Calculated properties

Task: estimate the DFT-PBE result for VFe2Be (Fm-3m).
Answer: DOS near EF (about ±0.2 eV) 0.809 states/eV per atom, mean magnitude of the group velocity on the Fermi surface 2.393 10⁵ m/s, spin polarisation of the electronic states near the Fermi level -67.09 % and maximum local spin moment 0.544 μ_B

Task: estimate the DFT (r2SCAN) result for monoclinic NaLiSn4As4 (P2/m, monoclinic).
Answer: shortest bond length from As to its first coordination sphere 2.680 Å and first-shell As bond distance (max.) 3.021 Å

Task: estimate the DFT-PBEsol result for monoclinic GaAlSe3 (Cm, monoclinic).
Answer: average volume per atom 22 Å^3/atom

In experiments on SnTe (Fm-3m), the formation enthalpy is -61.2 kJ/mol (NaCl structure (B1), 298 K).
Task: estimate the DFT (r2SCAN) result for rock-salt tin telluride (Fm-3m, cubic).
Answer: enthalpy of formation -0.3 eV per atom

Q: What does DFT-PBE give for Ni2Cu3Al3 (P-6m2)?
A: The density is 6.043 g/cm^3, the mean nearest-neighbour distance is 2.400 Å, the a-axis lattice constant is 4.054 Å, the unit-cell edge length c is 7.509 Å and the mean distance between the nickel site and the 11 closest atoms is 2.544 Å.

Q: What does rVV10 give for tetragonal PbNiHfO4 (I4mm, tetragonal)?
A: The density is 9.199 g/cm^3, the mean nearest-neighbour distance is 2.019 Å, the a-axis lattice constant is 3.549 Å, the unit-cell edge length c is 14.57 Å and the mean distance between the nickel site and the 4 closest atoms is 1.845 Å.

When Si0.5Ge0.5 (alloy, amorphous) is measured, the optical gap is 1.45 eV (film, hydrogenated a-Si,Ge:H, about 50 at.% Ge, glow discharge, Tauc plot).
Q: What does PBEsol0 give for trigonal SiGe (P3m1, trigonal) (-0.8% biaxial strain in the (0001) plane)?
A: The calculated band-gap energy is 1.5 eV.

Q: What does DFT-PBEsol give for rhombohedral K4PbP2 (R-3m, rhombohedral) (on the lattice of K4HgP2)?
A: The mean nearest-neighbour distance is 2.962 Å and the mean distance between the lead site and the 2 closest atoms is 2.582 Å.